Computed values

formula  case  method  remark  result
reaction of HF with InCl2(H2O)–SbH2 (model compound for InSb) that cleaves the In–Sb linkage in aqueous solution  3 further explicit waters, etchant at 1 mol/L, a path on which the metal first binds the new group  r2SCAN-D4/SMD//B3LYP-D4  this method missed its lab check; the change with temperature is unreliable; the metal has fewer neighbors than in many solids, so may react far more easily than its film; the metal may hold too few waters; ωB97M-V's barriers on metals are below measured ones  log10 of the Eyring rate constant per bond (s⁻¹) at 80 °C and 1 M etchant -2.4
M-phase (P21/c) Hf0.5Zr0.5O2 (100) film with 6 layers of metal ions and vacuum on both sides  Hf and Zr in alternate planes, with 1 × (3 O replaced by 2 N) on each face per 27 Å² cell  r2SCAN+rVV10  not checked against measurements  average Bader charge on the cations of cation plane 1, counting inwards from the surface (mean of the two sides) 2.38 e; average Bader charge on the cations of cation plane 2, counting inwards from the surface (mean of the two sides) 2.58 e; average Bader charge on the cations of cation plane 3, counting inwards from the surface (mean of the two sides) 2.66 e
diamond cubic silicon  F interstitial defect neighboring Pt on a lattice site, charge 0, spin 1/2, about Cs symmetry, nucleus: Si with 3 Si at 2.34 to 2.36 Å and 1 Pt at 2.35 Å, 2.35 Å from the atom with the most spin, mean of 2 alike  DD-PBE0 on HSE06 geometries  sensitive to the k-mesh; rough, as it's sensitive to the k-mesh; the isotropic part lacks core polarization  isotropic hyperfine constant a(²⁹Si) -77.0 MHz; ²⁹Si anisotropic HFCC A_aniso (A∥ = A_iso + 2A_aniso) -16.1 MHz
gaseous MoCl4(NCMe)  name: (acetonitrile)tetrachloromolybdenum  binary-encounter-Bethe (BEB) theory on Hartree-Fock orbitals with an ωB97M-V threshold  not checked against measurements; Hartree-Fock's electronic state may differ from DFT's  peak total electron-impact ionisation cross-section 22.5 Å²; E(σ_max) for electron-impact ionization 74 eV